Calculated properties

r2SCAN+rVV10 predicts that the (331) D03 TaW₃ surface has a specific surface energy of 4.03 J m-2.